Q: What does WC give for H6MnNaRb (No. 216) (remark: without LO-TO splitting)?
A: The highest-frequency Γ mode without LO–TO splitting is 1718 cm^-1.